C (space group Fd-3m), -1.5% uniaxial strain along [110]
functional: DFT-LDA
energy relative to the unstrained cell: 4.785 meV/atom
uniaxial stress, positive in tension: -18.82 GPa

hexagonal ordered Pd2Ge0.5Sn0.5 (space group P-6m2)
functional: r2SCAN meta-GGA
density of states within about 0.2 eV of the Fermi level: 0.443 states/eV per atom

tetragonal NbScO4 (space group P-4m2)
functional: SCAN
remark: doubtful
mean electron effective mass: 0.67 m_e

tetragonal Ni6Ca2P5 (space group I4/mmm), at 2 GPa
functional: r2SCAN meta-GGA
density of states within about 0.4 eV of the Fermi level: 0.527 states/eV per atom

orthorhombic Hf2Pb2N3F3 (space group Pmmm)
functional: DFT (PBE)
lowest optical phonon at the zone centre (negative if imaginary): -196.5 cm⁻¹

tetragonal ordered Hf0.25Zr0.75Se2 (space group I-42m)
functional: SevenNet-l3i5 (machine-learned potential)
volume: 24.3 Å³/atom

monoclinic GaSc4YN6 (space group C2), with the lattice vectors of YSc4InN6
functional: r2SCAN meta-GGA
hole mass (harmonic mean over directions): 0.411 m_e

rock-salt TlBr (space group Fm-3m)
functional: DFT (PBEsol)
mean electron effective mass: 0.29 m_e
measured: TlBr (Pm-3m): electron mass 0.52 m_e (polaron mass, cyclotron resonance)

hexagonal MnTa4S8 (space group P63/mmc), +1.5% [1-100]/[11-20] shear strain
functional: DFT (PBEsol)
remark: not the ground state
mean distance to the nearest neighbour: 2.415 Å
shortest distance from S to its first shell of neighbours: 2.385 Å
longest distance from S to its first shell of neighbours: 2.480 Å

trigonal W3K2O9 (space group P-3m1), -1.5% [11-20] uniaxial strain, lateral dimensions fixed
functional: DFT (PBEsol)
density of states within about 0.4 eV of the Fermi level: 0.161 states/eV per atom
energy relative to the unstrained cell: 3.871 meV/atom
uniaxial stress, positive in tension: -6.195 GPa

MnFePd3Pt3 (space group Amm2)
functional: PET-OMat-S (machine-learned potential)
lowest optical phonon at the zone centre (negative if imaginary): 62.08 cm⁻¹

tetragonal SnCdSSe (space group P4/mmm)
functional: MACE-MPA-0 (machine-learned potential)
shear modulus (Hill average): 20.12 GPa
Young's modulus (Hill average): 53.21 GPa
elastic constant C11: 70.57 GPa
elastic constant C12: 42.49 GPa
elastic constant C13: 32.15 GPa
elastic constant C33: 95.59 GPa

cubic Mg3PH3 (space group Pm-3m)
functional: DFT-LDA
remark: without LO-TO splitting
highest zone-center phonon frequency: 629 cm-1

Ga2Al2P3As (space group Pm), +1.2% uniaxial strain along [100]
functional: DFT (PBEsol)
longest distance from Ga to its first shell of neighbours: 2.441 Å
mean transverse strain: -0.289 %

trigonal Al2CS (space group P3m1)
functional: DFT (PBEsol)
mean electron effective mass: 0.37 m_e

Ge3Si (space group R3m)
functional: DFT (PBEsol)
lattice constant a: 3.975 Å
lattice constant c: 19.46 Å
density: 4.603 g/cm³
mean distance to the nearest neighbour: 2.419 Å
shortest distance from Ge to its first shell of neighbours: 2.405 Å
longest distance from Ge to its first shell of neighbours: 2.463 Å

orthorhombic LiCsO (space group Cmcm)
functional: PBE0@PBE
calculated smallest direct gap: 3.748 eV

L12 NiAu3, at 4 GPa
functional: DFT (PBEsol)
lattice constant a: 3.944 Å
density: 17.59 g/cm³
mean distance to the nearest neighbour: 2.788 Å
shortest distance from Au to its first shell of neighbours: 2.788 Å
longest distance from Au to its first shell of neighbours: 2.788 Å
change in volume: -2.049 %

orthorhombic ordered AgCaSb0.5As0.5 (space group Pmm2)
functional: MACE-MPA-0 (machine-learned potential)
formation energy: -0.65 eV/atom

cubic Ag (space group Fm-3m)
functional: TPSS
remark: doubtful
density of states within about 0.2 eV of the Fermi level: 0.255 states/eV per atom

orthorhombic SnTiS4 (space group Imma)
functional: DFT (PBEsol)
lattice constant a: 6.855 Å
lattice constant b: 7.295 Å
lattice constant c: 10.15 Å
density: 3.858 g/cm³
mean distance to the nearest neighbour: 2.455 Å
shortest distance from Sn to its first shell of neighbours: 2.542 Å

trigonal GaBiLi2O4 (space group P-3m1)
functional: r2SCAN meta-GGA
formation energy: -1.54 eV/atom

W4Mn (space group R-3m), at 4.5 GPa
functional: DFT (PBE)
lattice constant a: 2.772 Å
lattice constant c: 34.27 Å
density: 17.26 g/cm³
mean distance to the nearest neighbour: 2.675 Å
mean distance from the W site to its 12 nearest neighbours: 2.804 Å

LiMg2Sn (space group Cm), +1.5% shear strain between [100] and [010]
functional: DFT (PBE)
calculated band gap: 0.00 eV